Computed values

HSE06+D3 gives CH7N7O4 [Pc] (at 1.5 GPa) a longest N bond length in the first coordination shell of 1.359 Å and a volumetric change of -6.732 %.

r²SCAN+D3(BJ) predicts that C₉H₃BCl₄F₂N₂ [No. 2] (external pressure of 3 GPa) has a longest N bond length in the first coordination shell of 1.557 Å and a volumetric change of -15.14 %.